Calculated properties

Crystal, Symmetry, Case, Theory, Remark, Result
WCo2Ni, I-4m2, "(100) surface, 7.1 Å film", r²SCAN, -, mean nearest-neighbour distance 2.481 Å; geometric slab thickness excluding atomic radii 5.639 Å; shortest interatomic contact 2.453 Å
Fe2Pd6Ag, C2/m, "(100) surface, 8.1 Å film", r²SCAN, -, mean nearest-neighbour distance 2.571 Å; geometric slab thickness excluding atomic radii 6.860 Å; shortest interatomic contact 2.386 Å
ZrMnPt2, "I-4m2, no. 119", "(100) slab, 7.8 Å thick film", PBEsol, -, mean nearest-neighbour distance 2.703 Å; geometric slab thickness excluding atomic radii 5.798 Å; shortest interatomic contact 2.695 Å
TiNbMo4Ru2, "R-3m, no. 166", "(10-10) slab, 5.1 Å thick film", r²SCAN, -, mean nearest-neighbour distance 2.468 Å; geometric slab thickness excluding atomic radii 4.651 Å; shortest interatomic contact 2.322 Å
Cd3Hg2Se2Te3, "Cm, no. 8", "(010) slab, 9.0 Å thick film", HSE06, -, mean nearest-neighbour distance 2.683 Å; geometric slab thickness excluding atomic radii 7.448 Å; shortest interatomic contact 2.606 Å
Cr3Co, -, "thin film exposing the (001) face, roughly 8 Å in thickness, a {110} face of the cubic parent, outermost cobalt substituted with iron", PBEsol, doubtful, mean nearest-neighbour distance 2.371 Å; vertical distance between the top and bottom atoms 5.965 Å; substituent–host nearest-neighbor distance in the film 2.332 Å
ZrTi2V2N5, "I4/mmm, no. 139", "(110) slab, 4.2 Å thick film", r²SCAN, -, mean nearest-neighbour distance 2.045 Å; geometric slab thickness excluding atomic radii 2.420 Å; shortest interatomic contact 2.028 Å
La2Ir2Cu, "Immm, no. 71", "(100) slab, 8.6 Å thick film", r²SCAN, -, mean nearest-neighbour distance 2.649 Å; geometric slab thickness excluding atomic radii 6.842 Å; shortest interatomic contact 2.495 Å